compound, symmetry, system, functional, remark, result
TiNb2Ru3, P4/mmm, "(110) surface, 6.4 Å film", r2SCAN, -, average nearest-neighbour interatomic distance 2.646 Å; z_max − z_min of the slab's atomic positions 4.601 Å; shortest interatomic distance d_min 2.574 Å
Rh1 Ti1, -, "(001)-oriented film, about 8 Å thick, with Ir for the outermost Rh", vdW-DF3-opt1, -, DOS within ~0.2 eV of EF 0.806 states/eV per atom
Ga1 Ni8 Pt2(110), "C2/m, monoclinic", 3.5 Å film, HISS, doubtful: it includes the strain energy of another functional's geometry, γ_surf 1.64 J/m^2
chalcopyrite CuAlSe₂, -, "Nb dopant on a Cu site (NbCu), 1 in 10", r2SCAN, -, lattice parameter a 5.656 Å; unit cell dimension c 10.98 Å; average of the 4 shortest interatomic distances from the doping site 2.627 Å; per-atom volume change ΔV/V0 1.631 %
Ag2 Ga1 Sn1 Sr1(010), "Imm2, orthorhombic", 6.7 Å film, r2SCAN+SOC, -, computed E_gap 0.00 eV
AlB2-type YSi₂, -, "Pd dopant on a Si site (PdSi), 1 in 16", r2SCAN, -, lattice parameter a 4.070 Å; unit cell dimension c 3.987 Å; average of the 3 shortest interatomic distances from the doping site 2.344 Å
Al1 Cl1 O1, -, two-dimensional (2D) nanosheet, HLE17, -, electron affinity (EA) 4.78 eV
Cd1 Te7 Zn6, "R3m, rhombohedral", -, PET-MAD-S 1.6+D3(BJ) (machine-learned potential), -, B0 48 GPa